Computed values

PBEsol on r2SCAN geometries gives the model's only Ti atom bonded to three Al, one C, one Hf and one O in the electrode in a stack of monoclinic HfO2(001) slab confined between the (001) faces of two Ti3AlC electrodes (remark: atoms' shifts narrowly missed their lab check; one small model of the interface; the stack's own moments are left out) an initial-state Ti 2p binding-energy shift (relative to the mean line inside the electrode) of 0.41 eV.